Calculated properties

Within HSE06 hybrid DFT, a Ga dangling bond (backed by three N) with added Cl near the interface of Si3N4 on the polar faces of Al0.25Ga0.75N (0.6 Å into the Al0.25Ga0.75N from interface 1, the metal face, (0001), of Al0.25Ga0.75N against Si3N4) (remark: one site in one model; a metastable level; the glass itself may hold the carrier; a lower structure may be missing; the passivant also bonds to other atoms; the carrier is trapped on other atoms nearby; this method missed its lab check) is found to have a Fermi level position above the Al0.25Ga0.75N VBM where the stable charge state changes between +1 and 0 of 0.81 eV.